First-principles data

When an O dangling bond (backed by one Si) with F in place of the O near the interface of SiO2 on Si0.75Ge0.25(001) strained to Si (5.4 Å into the amorphous SiO2 from interface 1) is calculated with r²SCAN (remark: one site in one model; shallow levels aren't counted), the stable charge across the gap of Si0.75Ge0.25 is 0.00 e.